BaCrS2 (space group P4/nmm), (100) surface, 4.5 Å film by HISS => ionization potential (IP) 4.2 eV
Cd2Zn3S3Se2 (space group R3m), (11-20) surface, 6.0 Å film by HSE06 => ionization potential (IP) 6.4 eV